Calculated properties

When NaAg2ScBr6 [R3] is calculated with r2SCAN+rVV10, the nearest-neighbour Sc–Br distance is 2.66 Å, the nearest-neighbour Ag–Br distance is 2.77 Å and the nearest-neighbour Na–Br distance is 2.86 Å.